Calculated properties

| Crystal | Space group | Functional | Remark | Result |
|---|---|---|---|---|
| ScZrSn | P63/mmc | DFT (r2SCAN) | the magnetic order is undecided | maximum magnetic moment on an individual atom 0.29 μ_B; saturation magnetic polarisation Js 0.11 T; absolute spin polarisation at the Fermi level 28 %; energy advantage of parallel spin alignment over the best alternative arrangement 1 meV per magnetic atom |
| Bi5Fe2O12 | P1 | r²SCANh | - | maximum magnetic moment on an individual atom 3.90 μ_B; saturation magnetic polarisation Js 0.04 T; energy advantage of parallel spin alignment over the best alternative arrangement -8 meV per magnetic atom |
| FePt5 | Cmmm | DFT (r2SCAN) | - | maximum magnetic moment on an individual atom 3.56 μ_B; saturation magnetic polarisation Js 0.68 T; absolute spin polarisation at the Fermi level 13 %; energy advantage of parallel spin alignment over the best alternative arrangement 22 meV per magnetic atom |
| Ti6CrCo5 | Cmmm | DFT (r2SCAN) | - | maximum magnetic moment on an individual atom 1.30 μ_B; saturation magnetic polarisation Js 0.22 T; absolute spin polarisation at the Fermi level 60 %; energy advantage of parallel spin alignment over the best alternative arrangement 43 meV per magnetic atom |
| PaIn | P4/mmm | DFT (r2SCAN) | the magnetic order is undecided | maximum magnetic moment on an individual atom 0.93 μ_B; saturation magnetic polarisation Js 0.27 T; absolute spin polarisation at the Fermi level 38 %; energy advantage of parallel spin alignment over the best alternative arrangement 0.0 meV per magnetic atom |
| CaV3O6 | P42/nmc | r²SCAN+U | - | maximum magnetic moment on an individual atom 1.60 μ_B; saturation magnetic polarisation Js 0.56 T; absolute spin polarisation at the Fermi level 100 %; energy advantage of parallel spin alignment over the best alternative arrangement 11 meV per magnetic atom |
| Zn3ScMo2O8 | P-1 | r²SCAN+U | - | maximum magnetic moment on an individual atom 1.70 μ_B; saturation magnetic polarisation Js 0.00 T; energy advantage of parallel spin alignment over the best alternative arrangement -81 meV per magnetic atom |
| Bi6SnO12 | R-3 | DFT (r2SCAN) | the magnetic order is undecided | maximum magnetic moment on an individual atom 0.15 μ_B; saturation magnetic polarisation Js 0.08 T; absolute spin polarisation at the Fermi level 52 %; energy advantage of parallel spin alignment over the best alternative arrangement 2 meV per magnetic atom |
| MnFe4Ga | P3m1 | DFT (r2SCAN) | - | maximum magnetic moment on an individual atom 2.65 μ_B; saturation magnetic polarisation Js 2.00 T; absolute spin polarisation at the Fermi level 4 %; energy advantage of parallel spin alignment over the best alternative arrangement 40 meV per magnetic atom |
| NaV3O7 | Pmmn | hybrid DFT (HSE06) | - | maximum magnetic moment on an individual atom 0.68 μ_B; saturation magnetic polarisation Js 0.00 T; energy advantage of parallel spin alignment over the best alternative arrangement -3 meV per magnetic atom |
| Zr3Zn2O | P4132 | DFT (r2SCAN) | the magnetic order is undecided | maximum magnetic moment on an individual atom 0.08 μ_B; saturation magnetic polarisation Js 0.08 T; absolute spin polarisation at the Fermi level 7 %; energy advantage of parallel spin alignment over the best alternative arrangement 2 meV per magnetic atom |
| Ho4BS3 | R-3m | DFT (r2SCAN) | 4f moments left out; the magnetic order is undecided | maximum magnetic moment on an individual atom 0.35 μ_B; saturation magnetic polarisation Js 0.04 T; absolute spin polarisation at the Fermi level 34 %; energy advantage of parallel spin alignment over the best alternative arrangement 0.0 meV per magnetic atom |
| ScTiAs | I4/mmm | DFT (r2SCAN) | - | maximum magnetic moment on an individual atom 0.61 μ_B; saturation magnetic polarisation Js 0.00 T; absolute spin polarisation at the Fermi level 0.00 %; energy advantage of parallel spin alignment over the best alternative arrangement -28 meV per magnetic atom |
| LaMoO4 | I41/a | DFT (r2SCAN) | the magnetic order is undecided | maximum magnetic moment on an individual atom 0.43 μ_B; saturation magnetic polarisation Js 0.14 T; energy advantage of parallel spin alignment over the best alternative arrangement 0.0 meV per magnetic atom |
| Zr4BN2 | R-3m | DFT (r2SCAN) | the magnetic order is undecided | maximum magnetic moment on an individual atom 0.05 μ_B; saturation magnetic polarisation Js 0.04 T; absolute spin polarisation at the Fermi level 40 % |
| SrW2O6 | Pnma | r²SCANh | - | maximum magnetic moment on an individual atom 0.23 μ_B; saturation magnetic polarisation Js 0.10 T |